Calculations on an In atom (bonded to 5 O; to 6 O without the defect; 2.65 Å from the defect) at an O vacancy holding one H (charge -1; as H on metal; the missing O was bonded to 2 In and 1 Ga; nearest metals Ga at 1.7 Å, In at 2.6 Å, Ga at 3.2 Å, Zn at 3.3 Å and In at 3.5 Å) in amorphous InGaZnO4 of low density (4.75 g/cm³) with r2SCAN (remark: not checked against measurements; a learned potential made the glass; it may ionize in a larger cell; metals trap two of the electrons, and in HSE06 such forms are almost never as stable as charge +1; without the cell's charged background, about 0.2 eV higher per unit of positive charge; with the core hole its sign may differ) yield an initial-state In 1s core-level binding energy shift relative to the In average in the defect-free film of 0.09 eV and a ΔE$_{B}$(In 1s, initial state) with respect to the same site in the defect-free cell of 0.27 eV.